First-principles data

[DFT-r2SCAN] La3CrAlS7 (P6_3), neutral point defect V_S (site 2 of 3), 24-atom cell: mean radial shift ⟨Δr⟩ of the defect's first neighbours (negative if inward) = 0.001 Å, largest atomic shift in the host crystal = 0.112 Å
[DFT-PBEsol] La2Ni2AsP (P-6m2), neutral point defect V_Ni (next to 3 P), 24-atom cell: mean radial shift ⟨Δr⟩ of the defect's first neighbours (negative if inward) = 0.090 Å, largest atomic shift in the host crystal = 0.090 Å